According to VASP (PBEsol), GaP with 1×10¹³ cm⁻³ Mg at +0.6% strain (remark: the next with an even envelope) has a separation from the next energy level of 31.2 meV.
At the VASP (PBEsol) level, germanium-doped GaAs with a dopant concentration of 1×10¹³ cm⁻³ under an applied strain of +0.45% (remark: the next with an even envelope) shows a separation from the next energy level of 14.8 meV.